First-principles data

When TiMo₃ (No. 123) is calculated with revTPSS, the volume is 15.4 Å³/atom.
When Rb2PoI6 (I4/m) is calculated with SG4, the volume is 44.0 Å³/atom.